DFT results

At the PBE level, HgMnTe2 (space group #47) shows a density of states within about 0.4 eV of the Fermi level of 0.349 states/eV per atom and a largest spin moment on one atom of 4.123 μB. At the PBEsol level, Sr3Mn2O7 (space group I4/mmm) (remark: doubtful) shows a density of states within about 0.4 eV of the Fermi level of 0.163 states/eV per atom and a spin polarisation near the Fermi level of 84.91 %. According to PBE+D3(BJ), AlBP2 (space group P-6m2) (at 1.5 GPa) has a density of states within about 0.4 eV of the Fermi level of 0.295 states/eV per atom. At the rVV10 level, ReSSe (space group #156) shows a density of states within about 0.4 eV of the Fermi level of 0.717 states/eV per atom.